{"formula": "LiNbO3-type lithium osmate", "sg": "R3c", "xc": "r2SCAN", "spontaneous weak-ferromagnetic magnetisation μ_0M [mT]": 0}
{"formula": "iron orthotantalate (FeTaO4)", "sg": "I4_1md", "xc": "r2SCAN+U", "spontaneous weak-ferromagnetic magnetisation μ_0M [mT]": 0}
{"formula": "MnPoO3", "sg": "Pnma", "xc": "r2SCAN", "spontaneous weak-ferromagnetic magnetisation μ_0M [mT]": 31.4}